DFT results

Calculations on one NH3 molecule on free-standing monolayer h-BN with a six-atom hole (one ring) whose 6 rim atoms each carry one H (at the transition state for passing through) with r²SCAN+rVV10 (remark: the gas bonds to the opening on its way, and may stay there; the molecule can also react with the sheet) yield a smallest separation between hydrogen in the molecule and boron in the sheet of 2.28 angstrom, a longest N-H bond length in the molecule of 1.015 Å, a hole enlargement (displacement away from the guest in the sheet plane, averaged over the nearest atoms) of 0.17 angstrom, a maximum displacement d_max of any atom in the sheet of 1.57 angstrom, a ΔE_def of the membrane of 0.88 eV and a total magnetization of 0.00 Bohr magnetons.